* low-density non-crystalline InGaZnO4 (mass density 5.53 g/cm³), O atom (bonded to 1 In, 1 Ga and 1 Zn; 3.22 Å from the defect) at an O vacancy holding one H (charge +1; as H on metal; the missing O was bonded to 2 In and 1 Ga; nearest metals In at 2.1 Å, In at 2.2 Å, Ga at 2.9 Å, Zn at 3.8 Å and Zn at 4.1 Å): r²SCAN (remark: such values missed their lab check; a learned potential made the glass) ¹⁷O QCC (C_Q) -5.31 MHz, electric field gradient asymmetry parameter 0.85